Computed values

Crystal & Symmetry & Method & Remark & Result \\
\hline
K1 Li1 Mo4 Nd2 O16 & C2/c & DFT-r2SCAN & - & mean Bader basin volume (K) 19.8 Å³; mean Bader basin volume (Li) 3.3 Å³; mean Bader basin volume (Nd) 15.9 Å³; mean Bader basin volume (Mo) 9.8 Å³; mean Bader basin volume (O) 14.8 Å³ \\
Bi4 Cd2 Sr1 Yb1 & I4mm & r2SCAN+rVV10 & - & states at the Fermi level per eV per atom of its element (Sr 4d) 0.097; states at the Fermi level per eV per atom of its element (Yb 5d) 0.13; states at the Fermi level per eV per atom of its element (Yb 4f) 1.40; states at the Fermi level per eV per atom of its element (Cd 4d) 0.003; states at the Fermi level per eV per atom of its element (Bi 6s) 0.015; states at the Fermi level per eV per atom of its element (Bi 6p) 0.19 \\
Fe2 Ni1 O24 P6 Ti3 & P1 & DFT-HSE06 & - & computed least direct gap 2.41 eV \\
In2 Mg6 N1 & P4/mmm & DFT-r2SCAN & - & unscreened plasma energy of free electrons 5.19 eV; least unscreened plasma energy over polarisations 4.94 eV; lowest plasmon 12.20 eV; plasmonic quality −ε1/ε2 at 633 nm 0.37; sunlight absorbed by an opaque piece 32 %; daylight through a 10 nm film 19 % \\
Al1 Pt1 Ti1 & P-62c & DFT-r2SCAN & - & states at the Fermi level per eV per atom of its element (Ti 3d) 0.83; states at the Fermi level per eV per atom of its element (Pt 5d) 0.14; states at the Fermi level per eV per atom of its element (Al 3p) 0.17 \\
La2AlTe & Cmcm & r2SCAN+rVV10 & metallic, and in good metals electrons carry most of the heat & bulk over shear modulus 1.83; longitudinal sound speed 4.11 km/s; transverse sound speed 2.31 km/s; mean sound speed 2.57 km/s; Debye temperature 241 K; minimum lattice thermal conductivity 0.48 W/(m K) \\
Au1 Na1 S1 & Ccce & DFT-r2SCAN & - & volume 23.0 Å³/atom \\
H2 Ra1 & P6$_3$/mmc & DFT-r2SCAN & - & mean electron mass 0.36 m_e \\